Calculated properties

Crystal  System  Method  Remark  Tensile surface stress along the 5.06 Å in-plane lattice vector (compression negative) [N/m]  in-plane surface stress normal to the 5.06 Å lattice vector (positive = tensile) [N/m]  Absolute off-diagonal component of the surface stress tensor, with one axis along the 5.06 Å cell edge [N/m]
freestanding (110)-oriented Hf0.5Zr0.5O2 thin film 8 cation layers thick, cut from the ferroelectric orthorhombic Pca2_1 phase  polarization along c, alternating Hf and Zr planes, 3 O replaced by NH per 37 Å² cell on each surface  r2SCAN+rVV10  not checked against measurements  -3.69  1.92  0.02